DFT (PBEsol) gives ZrHfZn2O6 (space group Fm-3m, no. 225) a V/N of 13.3 Å³ per atom.
PET-OMAD-S+D3(BJ) (machine-learned potential) predicts that Ga5P2As2Sb (space group Cm, no. 8) ((001) biaxial strain, ε = +1%) has a V/N of 22.1 Å³ per atom.